Calculated properties

Q: What does r²SCAN+rVV10 give for AlBN2 in Cm (+1.5% biaxial strain in the (001) plane, other dimensions held)?
A: The E(ε) − E(0) is 6.694 meV per atom and the average of the two in-plane principal stresses (tension taken as positive) is 8.209 GPa.

Task: estimate the vdW-DF2 result for w-InN (under +5.4% shear between [1-100] and [11-20]).
Answer: E(ε) − E(0) 7.994 meV per atom and shear component of the stress tensor 2.754 GPa

Q: What does r²SCAN+D3(BJ) give for Lu2SrS2H4 in #139 (uniaxial strain ε = -0.5% along [100])?
A: The E(ε) − E(0) is 0.169 meV per atom and the applied uniaxial stress (σ > 0 for tension) is -0.762 GPa.

Q: What does PET-OMat-S (machine-learned potential) give for VInO4-III (under +0.75% shear between [010] and [001])?
A: The E(ε) − E(0) is 0.121 meV per atom and the shear component of the stress tensor is 0.340 GPa.

Q: What does MACE-MPA-0+D3(BJ) (machine-learned potential) give for CaN2Cl2 in #12 (+1.6% (001) biaxial strain)?
A: The E(ε) − E(0) is 0.981 meV per atom and the average of the two in-plane principal stresses (tension taken as positive) is 0.374 GPa.

Q: What does r²SCAN+D3(BJ) give for Zr3S3SeTe2 in #8 (-3% (001) biaxial strain)?
A: The E(ε) − E(0) is 23.15 meV per atom and the average of the two in-plane principal stresses (tension taken as positive) is -4.839 GPa.

Task: estimate the EAM (force field) result for Mo7Ti in #123 ((001) biaxial strain, ε_∥ = -3%, ε_⊥ = 0).
Answer: E(ε) − E(0) 53.28 meV per atom and average of the two in-plane principal stresses (tension taken as positive) -19.13 GPa

Q: What does r²SCAN give for hexagonal close-packed Ru (uniaxial strain ε = -1.5% along [0001]) (remark: doubtful)?
A: The E(ε) − E(0) is 5.542 meV per atom.

Task: estimate the r²SCAN result for MoMgN2 in #194 (+0.8% (11-20) biaxial strain).
Answer: E(ε) − E(0) 2.140 meV per atom and average of the two in-plane principal stresses (tension taken as positive) 4.631 GPa

Task: estimate the r²SCAN result for GaBiO4 in Cmmm (+6.75% shear strain between [100] and [001]).
Answer: E(ε) − E(0) 10.76 meV per atom and shear component of the stress tensor 4.368 GPa

Task: estimate the DFT-LDA result for Zn3MgSe2Te2 in #156 (-1.2% (0001) biaxial strain).
Answer: E(ε) − E(0) 2.986 meV per atom and average of the two in-plane principal stresses (tension taken as positive) -1.324 GPa

Task: estimate the mBEEF result for GeSiC2 in #115 (+3% (001) biaxial strain).
Answer: E(ε) − E(0) 27.86 meV per atom and average of the two in-plane principal stresses (tension taken as positive) 12.04 GPa

Task: estimate the PET-OMat-S (machine-learned potential) result for Mg2PN3 in Cmc21 (-2% biaxial strain in the (100) plane).
Answer: E(ε) − E(0) 7.264 meV per atom and average of the two in-plane principal stresses (tension taken as positive) -5.344 GPa

Task: estimate the PET-OMAD-S (machine-learned potential) result for In5P4Sb in #119 (-2% (001) biaxial strain).
Answer: E(ε) − E(0) 5.232 meV per atom and average of the two in-plane principal stresses (tension taken as positive) -1.552 GPa

Task: estimate the MACE-MPA-0 (machine-learned potential) result for PtPd2MnO6 in #65 (-0.75% (001) biaxial strain).
Answer: E(ε) − E(0) 1.042 meV per atom and average of the two in-plane principal stresses (tension taken as positive) -1.910 GPa

Task: estimate the SG4 result for wurtzite BeO in P63mc (+1% uniaxial strain along [1-100]).
Answer: E(ε) − E(0) 0.765 meV per atom and applied uniaxial stress (σ > 0 for tension) 3.869 GPa

Q: What does optB88-vdW give for Sr6Bi3IBr2 in C2/m (+4.5% biaxial strain in the (001) plane, other dimensions held)?
A: The E(ε) − E(0) is 28.69 meV per atom and the average of the two in-plane principal stresses (tension taken as positive) is 2.351 GPa.

Task: estimate the SevenNet-l3i5 (machine-learned potential) result for TiSiC2 in #160 (-1% (0001) biaxial strain).
Answer: E(ε) − E(0) 2.526 meV per atom and average of the two in-plane principal stresses (tension taken as positive) -3.469 GPa

Q: What does GFN1-xTB (tight binding) give for open-framework Si (Si24) (uniaxial strain ε = +1.6% along [010])?
A: The E(ε) − E(0) is 2.376 meV per atom and the applied uniaxial stress (σ > 0 for tension) is 2.000 GPa.

Task: estimate the PET-OMat-S (machine-learned potential) result for ZnMgS2 in #160 (-1.5% (0001) biaxial strain).
Answer: E(ε) − E(0) 3.600 meV per atom and average of the two in-plane principal stresses (tension taken as positive) -1.829 GPa

Task: estimate the r²SCAN result for cadmoselite (CdSe) ((10-10) biaxial strain, ε_∥ = +2%, ε_⊥ = 0).
Answer: E(ε) − E(0) 7.934 meV per atom and average of the two in-plane principal stresses (tension taken as positive) 2.106 GPa

Task: estimate the BEEF-vdW result for CdMgSSe in #25 (+0.8% (010) biaxial strain).
Answer: E(ε) − E(0) 0.721 meV per atom and average of the two in-plane principal stresses (tension taken as positive) 0.643 GPa

Task: estimate the r²SCAN result for HgCd4SSe4 in #160 (-0.8% (0001) biaxial strain).
Answer: E(ε) − E(0) 0.983 meV per atom and average of the two in-plane principal stresses (tension taken as positive) -0.698 GPa

Q: What does GGA-PBEsol give for ZnCd2PbSe4 in #6 (-1.2% (001) biaxial strain)?
A: The E(ε) − E(0) is 1.384 meV per atom and the average of the two in-plane principal stresses (tension taken as positive) is -0.690 GPa.